Compound	Space group	System	Functional	Remark	Result
bixbyite indium(III) oxide	Ia-3, #206	Hf(In)–Al(In) complex, defect charge +1, sites: In (6 × O at 2.18 Å) and In (6 × O at 2.13–2.23 Å)	r²SCAN	such values missed their lab check	O 1s binding energy shift relative to defect-free bulk in the initial-state approximation (single atom 0.8 Å from the defect centre) 0.23 eV; O 1s binding energy shift relative to defect-free bulk in the initial-state approximation (single atom 2.4 Å from the defect centre) 0.09 eV; oxygen 1s initial-state core-level shift (CLS) in binding energy with respect to the pristine crystal, for the one atom with the lower value among 2 inequivalent types 2.5 Å from the center of the defect 0.39 eV; initial-state O 1s core-level binding energy shift relative to the pristine crystal for an atom 2.5 Å from the defect center (higher value of 2 inequivalent site types at that distance) 0.50 eV; O 1s binding energy shift relative to defect-free bulk in the initial-state approximation (single atom 2.6 Å from the defect centre) 0.06 eV; O 1s binding energy shift relative to defect-free bulk in the initial-state approximation (single atom 2.9 Å from the defect centre) 0.12 eV
alpha-aluminum oxide	-	La(Al)–Ge(Al) complex, defect charge of +1	r²SCAN	such values missed their lab check	average change in oxygen 1s binding energy from its perfect-crystal value for 3 atoms 1.6 Å from the defect center (initial-state approximation) 0.61 eV; average change in oxygen 1s binding energy from its perfect-crystal value for 3 atoms 2.8 Å from the defect center (initial-state approximation) -0.03 eV; average change in oxygen 1s binding energy from its perfect-crystal value for 3 atoms 3.0 Å from the defect center (initial-state approximation) 0.93 eV; average change in oxygen 1s binding energy from its perfect-crystal value for 3 atoms 4.2 Å from the defect center (initial-state approximation) 0.60 eV
cubic yttria	Ia-3, #206	V(O)–Ge(Y) complex, q = -3, 6-fold coordinated Y site, host Y–O bond lengths 2.25–2.33 Å	r²SCAN	such values missed their lab check	initial-state ΔBE(O 1s) w.r.t. perfect crystal (one atom at r = 3.9 Å from defect center, 3rd highest value of 3 site types at this r) -1.35 eV; O 1s BE shift vs. defect-free bulk in the initial-state approximation (single atom 3.9 Å from the defect centre, 2nd highest in value of 3 environments at this distance) -0.90 eV; initial-state O 1s BE shift vs. pristine bulk (one atom at 3.9 Å from the defect center, highest-valued of 3 distinct environments there) -0.82 eV
monoclinic hafnia	P21/c, #14	Sr(Hf)–S(O) complex, q = +2, 3-fold coordinated O site, host O–Hf bond lengths 2.04–2.14 Å	r²SCAN	such values missed their lab check	O 1s binding energy shift relative to defect-free bulk in the initial-state approximation (single atom 3.4 Å from the defect centre) -0.10 eV; average change in oxygen 1s binding energy from its perfect-crystal value for 2 atoms 4.0 Å from the defect center (initial-state approximation) 0.65 eV; O 1s binding energy shift relative to defect-free bulk in the initial-state approximation (single atom 4.1 Å from the defect centre) 0.50 eV; O 1s binding energy shift relative to defect-free bulk in the initial-state approximation (single atom 4.6 Å from the defect centre) 0.77 eV; O 1s binding energy shift relative to defect-free bulk in the initial-state approximation (single atom 5.6 Å from the defect centre) 0.87 eV
monoclinic ZrO2	P21/c	Ca on Zr's site next to interstitial H, charge -1	r²SCAN	such values missed their lab check	oxygen 1s initial-state core-level shift (CLS) in binding energy with respect to the pristine crystal, for the one atom with the lower value among 2 inequivalent types 3.2 Å from the center of the defect -0.41 eV; oxygen 1s initial-state chemical shift in binding energy, referenced to the perfect lattice and averaged over the 2 atoms in the higher-valued of 2 distinct sets lying 3.2 Å from the centre of the defect -0.11 eV; O 1s binding energy shift relative to defect-free bulk in the initial-state approximation (single atom 3.6 Å from the defect centre) -0.10 eV
HZO	Pc, #7	Sr(Hf)–Ga(Hf) complex, -3 charge state, polar o-phase, Hf and Zr ordered on alternate (001) planes	r²SCAN	such values missed their lab check	O 1s binding energy shift relative to defect-free bulk in the initial-state approximation (single atom 1.2 Å from the defect centre) -0.75 eV; O 1s binding energy shift relative to defect-free bulk in the initial-state approximation (single atom 1.9 Å from the defect centre) -0.24 eV; O 1s binding energy shift relative to defect-free bulk in the initial-state approximation (single atom 2.3 Å from the defect centre) -0.31 eV; O 1s binding energy shift relative to defect-free bulk in the initial-state approximation (single atom 2.7 Å from the defect centre) -0.76 eV; O 1s binding energy shift relative to defect-free bulk in the initial-state approximation (single atom 2.8 Å from the defect centre) -0.76 eV; O 1s binding energy shift relative to defect-free bulk in the initial-state approximation (single atom 2.9 Å from the defect centre) -0.63 eV
rutile GeO2	P42/mnm	Ga on Ge's site next to interstitial H, charge 0	r²SCAN	such values missed their lab check	O 1s binding energy shift relative to defect-free bulk in the initial-state approximation (single atom 3.4 Å from the defect centre) 0.06 eV; Ge 2p binding energy shift relative to defect-free bulk in the initial-state approximation (single atom 3.7 Å from the defect centre) -0.23 eV; O 1s binding energy shift relative to defect-free bulk in the initial-state approximation (single atom 4.6 Å from the defect centre) 0.27 eV
HfSiO4	I41/amd	Si on Hf's site next to interstitial H, charge +1	r²SCAN	such values missed their lab check	O 1s binding energy shift relative to defect-free bulk in the initial-state approximation (single atom 2.6 Å from the defect centre) -0.66 eV; O 1s binding energy shift relative to defect-free bulk in the initial-state approximation (single atom 2.9 Å from the defect centre) 1.44 eV; O 1s binding energy shift relative to defect-free bulk in the initial-state approximation (single atom 3.4 Å from the defect centre) 0.27 eV; O 1s binding energy shift relative to defect-free bulk in the initial-state approximation (single atom 3.9 Å from the defect centre) 0.30 eV
tetragonal STO	I4/mcm, #140	point defect Cr(Ti), defect charge of +2	r²SCAN	such values missed their lab check; metastable, as the same atoms form a lower defect	O 1s binding energy shift relative to defect-free bulk in the initial-state approximation (single atom 4.4 Å from the defect centre) 0.15 eV
α-SnO	P4/nmm	In on Sn's site next to In on Sn's site, charge 0	r²SCAN	such values missed their lab check	average change in oxygen 1s binding energy from its perfect-crystal value for 2 atoms 2.8 Å from the defect center (initial-state approximation) -0.12 eV; average change in oxygen 1s binding energy from its perfect-crystal value for 2 atoms 2.9 Å from the defect center (initial-state approximation) -0.12 eV; average change in oxygen 1s binding energy from its perfect-crystal value for 4 atoms 3.8 Å from the defect center (initial-state approximation) -0.11 eV
hexagonal La2O3	P-3m1	Hf on La's site next to a vacancy of O, charge +3, on the O site with 4 La at 2.37 to 2.45 Å	r²SCAN	such values missed their lab check	average change in oxygen 1s binding energy from its perfect-crystal value for 2 atoms 1.8 Å from the defect center (initial-state approximation) 0.45 eV; O 1s binding energy shift relative to defect-free bulk in the initial-state approximation (single atom 1.9 Å from the defect centre) 0.44 eV; average change in oxygen 1s binding energy from its perfect-crystal value for 3 atoms 3.1 Å from the defect center (initial-state approximation) 0.53 eV; average change in oxygen 1s binding energy from its perfect-crystal value for 3 atoms 3.9 Å from the defect center (initial-state approximation) 0.41 eV
beta-Ga2O3	C2/m	In on Ga's site next to a vacancy of Ga, charge -3, on the Ga site with 4 O at 1.84 to 1.87 Å, the Ga site with 4 O at 1.84 to 1.87 Å, the Ga site with 4 O at 1.84 to 1.87 Å and the Ga site with 6 O at 1.94 to 2.08 Å	r²SCAN	such values missed their lab check	average change in oxygen 1s binding energy from its perfect-crystal value for 2 atoms 1.5 Å from the defect center (initial-state approximation) -0.81 eV; O 1s binding energy shift relative to defect-free bulk in the initial-state approximation (single atom 2.1 Å from the defect centre) -1.51 eV; O 1s binding energy shift relative to defect-free bulk in the initial-state approximation (single atom 2.4 Å from the defect centre) -1.54 eV; O 1s binding energy shift relative to defect-free bulk in the initial-state approximation (single atom 2.7 Å from the defect centre) -1.40 eV; O 1s binding energy shift relative to defect-free bulk in the initial-state approximation (single atom 2.8 Å from the defect centre) -1.44 eV; average change in oxygen 1s binding energy from its perfect-crystal value for 2 atoms 3.0 Å from the defect center (initial-state approximation) -1.29 eV
ceria (cerium dioxide)	Fm-3m, #225	V(O)–Sc(Ce) complex, defect charge of +1	r²SCAN	such values missed their lab check	average change in oxygen 1s binding energy from its perfect-crystal value for 2 atoms 1.9 Å from the defect center (initial-state approximation) -0.09 eV; O 1s binding energy shift relative to defect-free bulk in the initial-state approximation (single atom 2.0 Å from the defect centre) -0.07 eV; average change in oxygen 1s binding energy from its perfect-crystal value for 3 atoms 2.9 Å from the defect center (initial-state approximation) -0.06 eV; oxygen 1s initial-state core-level shift (CLS) in binding energy with respect to the pristine crystal, for the one atom with the lower value among 2 inequivalent types 3.4 Å from the center of the defect -0.07 eV; oxygen 1s initial-state chemical shift in binding energy, referenced to the perfect lattice and averaged over the 3 atoms in the higher-valued of 2 distinct sets lying 3.4 Å from the centre of the defect 0.15 eV; average change in oxygen 1s binding energy from its perfect-crystal value for 3 atoms 4.4 Å from the defect center (initial-state approximation) 0.19 eV